DFT results

crystal; space group; case; functional; remark; result
intermetallic Eu3In3Bi4; I-43d; -; PBE+U; -; largest on-site spin moment 6.770 μB
La2FeAlO6; C2/m; -; SCAN; -; largest on-site spin moment 4.114 μB
Li2CoMn3O8 (lithium cobalt manganese oxide); R3m; (0001) plane strained biaxially by -0.5%; PBEsol+U; -; largest on-site spin moment 3.021 μB
Ca4ZrCr3O12 (calcium zirconium chromium oxide); Cmmm; -; PBE+U; -; largest on-site spin moment 2.060 μB
monoclinic FeNbO4; P2/c; -; DFT-r2SCAN; not the ground state; largest on-site spin moment 3.894 μB
Nb3VSe8 (niobium vanadium selenide); P3m1; -; DFT-HSE06; -; largest on-site spin moment 1.249 μB
Ti3VO8; Cm; -1% biaxial strain in the (001) plane; DFT-r2SCAN; -; "largest on-site spin moment 0.970 μB; energy difference ΔE with respect to the unstrained lattice 2.848 meV per atom; average in-plane stress (tensile positive) -3.549 GPa"
Ba2MnV2O9 (barium manganese vanadium oxide); P21; -; DFT-r2SCAN; -; largest on-site spin moment 2.860 μB